Computed values

r2SCAN meta-GGA gives CaAg2Au4Ge (space group R-3m) a states at the Fermi level per eV per atom of its element (Ca 3d) of 0.33, a states at the Fermi level per eV per atom of its element (Ag 4d) of 0.043, a states at the Fermi level per eV per atom of its element (Au 5d) of 0.050, a states at the Fermi level per eV per atom of its element (Ge 4s) of 0.062 and a states at the Fermi level per eV per atom of its element (Ge 4p) of 0.28.

r2SCAN meta-GGA predicts that Sc2Rh (space group I4/mcm) has a states at the Fermi level per eV per atom of its element (Sc 3d) of 1.13 and a states at the Fermi level per eV per atom of its element (Rh 4d) of 0.17.